DFT results

Eu4Hf13N21 (space group C2/m), V(N)⁰ center; r²SCAN; change of the net moment by a vacancy 2.51 μB
KCu3Se2 (space group P-3m1); r²SCAN; volume 25.4 Å³ per atom
Sr23ThHfTe7O48 (space group P-1); r2SCANh; density 5.70 g/cm³; energy above competing phases 49 meV/atom
CuGa35N36 (space group P3m1); r²SCAN; energy of formation -0.59 eV per atom
CuAl5Te8 (space group Pm), no spin; r2SCAN+rVV10; energy of formation -0.48 eV per atom
ordered BeTe0.5Se0.5 (space group P4_12_12); r2SCAN+rVV10; density 4.54 g/cm³; energy above competing phases 96 meV/atom; cohesive energy 3.85 eV/atom
Sr3In (space group Pnma); r²SCAN; shear modulus 9 GPa; Young's modulus 24 GPa
Ti2MnCo3 (space group R-3m); r²SCAN; density 7.03 g/cm³; energy above competing phases 153 meV/atom; cohesive energy 4.69 eV/atom; states at Fermi level 0.86 per eV per atom